Calculated properties

At the ωB97M-V/C-PCM//B3LYP-D4 level, HF-mediated Si–N bond breaking with H3O⁺ participation in the Si(NHSiH3)(NH2)2-NHSiH3 cluster model of SiN_x in aqueous media (associative route in 1 M pre-associated etchant with 3 extra explicit solvent waters) (remark: this method missed its lab check) shows a ΔG(isolated reactants → TS4 with 2 H transfers) at 25 °C of -54.8 kJ mol⁻¹, a free energy of the adduct INT4 relative to the isolated reactants at 25 °C of -139.5 kJ mol⁻¹, a relative Gibbs energy of transition state 5 (Si–N scission, 25 °C, separated reactants = 0) of -102.3 kJ mol⁻¹ and a ΔG(separated reactants → product complex) at 25 °C of -142.6 kJ mol⁻¹.

According to LC-ωPBE-D3(BJ)/SMD//B3LYP-D4, the aqueous cleavage of the Si-O bond of SiF3-OSi(OSiH3)3 (a cluster model of SiO2) by acid hydrolysis with H3O⁺ (3 further explicit waters, etchant at 1 mol/L, associative path) (remark: this method missed its lab check; probably too high, as the hydronium must stay beside the bond) has a Gibbs free energy of the fourth transition state (Si-O bond cleavage) relative to the separated reactants at 25 °C of 67.0 kJ mol⁻¹ and a ΔG(separated reactants → product complex) at 25 °C of 53.8 kJ mol⁻¹.

At the PBE0-D3(BJ)/SMD//B3LYP-D4 level, H3PO4-mediated Si–N bond breaking with H3O⁺ participation in the Si(NH2)3-NH2 cluster model of SiN_x in aqueous media (associative route in 1 M pre-associated etchant with 3 extra explicit solvent waters) (remark: this method missed its lab check; in ωB97M-V/SMD it lies below a neighboring minimum, so is no barrier from that side) shows a ΔG(isolated reactants → TS4 with 2 H transfers) at 25 °C of -149.2 kJ mol⁻¹.

According to DLPNO-CCSD(T)/CBS//B3LYP-D4 plus ωB97M-V/SMD solvation, Si–N bond rupture upon HF attack on the silicon nitride model compound Si(NH2)2F-NHSiH3 in aqueous media (1 M etchant, 3 more waters treated explicitly, associative channel) (remark: this method missed its lab check; in ωB97M-V/SMD it lies below a neighboring minimum, so is no barrier from that side) has a G(TS4) − G(separated reactants) for H transfer at 25 °C of -36.4 kJ mol⁻¹.

At the ωB97M-V/C-PCM//B3LYP-D4 level, Si-O scission by HF(aq) + H3O⁺(aq) in Si(OH)3-OGa(OH)2(H2O) (Ga silicate cluster) (associative route in 1 M pre-associated etchant with 3 extra explicit solvent waters) (remark: this method missed its lab check; in ωB97M-V/SMD it lies below a neighboring minimum, so is no barrier from that side; includes the metal's uptake of water; the metal may hold too few waters; forms with a further bridge, which can be much lower, were left out) shows a G(TS4) − G(separated reactants) for H transfer at 25 °C of -2.4 kJ mol⁻¹.

At the r2SCAN-D4/SMD//B3LYP-D4 level, the aqueous cleavage of the Ti-N bond of Ti(OOH)(OH)2-NHTi(OH)3 (a cluster model of titanium nitride in peroxide) by HO2⁻ (keeping its O-O bond) (3 further explicit waters, etchant at 1 mol/L, a path on which the metal first binds the new group) (remark: this method missed its lab check; includes the metal's uptake of water; the metal may hold too few waters; forms with a further bridge, which can be much lower, were left out) shows a Gibbs free energy of the fourth transition state (Ti-N bond cleavage) relative to the separated reactants at 25 °C of -51.2 kJ mol⁻¹ and a ΔG(separated reactants → product complex) at 25 °C of -126.9 kJ mol⁻¹.

According to ωB97M-V/SMD//B3LYP-D4, the Si–O bond-breaking step in the wet etching of SiO2 (modeled by the Si(OSiH3)F2-OSiH3 cluster) by aqueous HO2⁻ with retention of the etchant's O–O bond (1 M etchant, 3 more waters treated explicitly, associative channel) (remark: this method missed its lab check) has a Gibbs free energy of the fourth transition state (Si-O bond cleavage) relative to the separated reactants at 25 °C of 6.6 kJ mol⁻¹ and a ΔG(separated reactants → product complex) at 25 °C of -24.4 kJ mol⁻¹.

At the LC-ωPBE-D3(BJ)/SMD//B3LYP-D4 level, the aqueous cleavage of the Ge-Sn bond of GeF3-SnH3 (a cluster model of GeSn) by F⁻ (3 further explicit waters, etchant at 1 mol/L, associative path) (remark: this method missed its lab check) shows a free energy of the fourth transition state (forming the Ge–O bond) with respect to the isolated reactants at 25 °C of 131.4 kJ mol⁻¹, a Gibbs energy of the fourth intermediate relative to the separated reactants (with the bond broken and a new group on the center, 25 °C) of 97.7 kJ/mol, a ΔG‡ of TS5 measured from the separated reactants (2 H transfers, 25 °C) of 110.7 kJ mol⁻¹ and a ΔG(separated reactants → product complex) at 25 °C of 2.3 kJ mol⁻¹.